{"compound": "orthorhombic RhSi", "space_group": "Pnma", "system": "one S atom captured by the Si monovacancy, S with 6 Rh and 2 Si neighbors, including Si vacancy formation, chemical potentials from gaseous S₂ for S and the pure element for Si", "method": "r2SCAN+rVV10 on rescaled r2SCAN geometries", "remark": "not checked against measurements", "energy of solution ΔE_sol (ZPE not included) [eV]": 0.58, "ZPE-corrected solution energy (ZPE from r2SCAN) [eV]": 0.61}
{"compound": "gallium interstitial in amorphous La₂Si₂O₇", "system": "charge +1, Fermi level at the gap centre, ⟨lowest-energy site⟩ averaged over the simulation cells", "method": "DD-PBE0 on r2SCAN geometries", "remark": "not checked against measurements; a learned potential made the glass", "incorporation energy relative to an isolated Ga atom [eV]": -2.33}
{"compound": "cubic Mo₃Si", "space_group": "Pm3̄n", "system": "point defect Ga_Si, rich limits from the elemental reference phases or the onset of spontaneous vacancy formation, neglecting secondary compound phases", "method": "PBEsol on r2SCAN geometries", "remark": "not checked against measurements", "heat of solution of bulk gallium at the Mo-rich limit [eV]": -0.83, "heat of solution of bulk gallium at the Si-rich limit [eV]": 0.65}
{"compound": "tetragonal Al₃Ru₂", "space_group": "I4/mmm", "system": "point defect Zr_Ru", "method": "PBEsol on r2SCAN geometries", "remark": "not checked against measurements", "heat of solution of zirconium (references: bulk Zr and bulk Ru) [eV]": 1.39}
{"compound": "hexagonal MoC", "space_group": "P6̄m2", "system": "point defect Rh_C, rich limits from the elemental reference phases or the onset of spontaneous vacancy formation, neglecting secondary compound phases", "method": "PBEsol on r2SCAN geometries", "remark": "not checked against measurements", "heat of solution of bulk rhodium at the Mo-rich limit [eV]": 6.09, "heat of solution of bulk rhodium at the C-rich limit [eV]": 6.54}
{"compound": "hexagonal MoP", "space_group": "P6̄m2", "system": "point defect Pt_P, rich limits from the elemental reference phases or the onset of spontaneous vacancy formation, neglecting secondary compound phases", "method": "optB86b-vdW on r2SCAN geometries", "remark": "not checked against measurements", "heat of solution of bulk platinum at the Mo-rich limit [eV]": 1.61, "heat of solution of bulk platinum at the P-rich limit [eV]": 2.98}
{"compound": "hexagonal TiB₂", "space_group": "P6/mmm", "system": "point defect Ta_Ti", "method": "RPBE on r2SCAN geometries", "remark": "not checked against measurements; may not be converged with the cell's size", "heat of solution of tantalum (references: bulk Ta and bulk Ti) [eV]": 0.71}
{"compound": "orthorhombic Ni₂Si", "space_group": "Pnma", "system": "one Br atom captured by the Si monovacancy, relative to the defect-free crystal, Br adjacent to 10 Ni, HBr as Br source and H₂ as by-product, pure Si as reservoir for the removed Si", "method": "RPBE on rescaled r2SCAN geometries", "remark": "not checked against measurements", "energy of solution ΔE_sol (ZPE not included) [eV]": 4.86, "ZPE-corrected solution energy (ZPE from r2SCAN) [eV]": 4.86}
{"compound": "hexagonal TaSi₂", "space_group": "P6₂22", "system": "point defect Nᵢ, energetically preferred site, N with 2 Si and 1 Ta neighbors, referenced to N₂ gas", "method": "DFT (r2SCAN)", "remark": "not checked against measurements", "energy of solution ΔE_sol (ZPE not included) [eV]": 1.77, "dissolution energy including zero-point vibrational energy [eV]": 1.81}
{"compound": "Al3Sc", "space_group": "Pm-3m", "system": "Y on Sc's site, rich limits set by the pure elements or spontaneous vacancies, ignoring other compounds", "method": "optB86b-vdW on r2SCAN geometries", "remark": "not checked against measurements", "heat of solution of bulk yttrium at the Al-rich limit [eV]": -1.68, "heat of solution of bulk yttrium at the Sc-rich limit [eV]": 0.24}
{"compound": "OsAl", "space_group": "Pm-3m", "system": "Sc on Os's site, rich limits set by the pure elements or spontaneous vacancies, ignoring other compounds", "method": "RPBE on r2SCAN geometries", "remark": "not checked against measurements", "heat of solution of bulk scandium at the Os-rich limit [eV]": 0.13, "heat of solution of bulk scandium at the Al-rich limit [eV]": -0.59}
{"compound": "cubic TiRu", "space_group": "Pm3̄m", "system": "point defect Pd_Ru, rich limits from the elemental reference phases or the onset of spontaneous vacancy formation, neglecting secondary compound phases", "method": "RPBE on r2SCAN geometries", "remark": "not checked against measurements", "heat of solution of bulk palladium at the Ru-rich limit [eV]": 0.79, "heat of solution of bulk palladium at the Ti-rich limit [eV]": -0.69}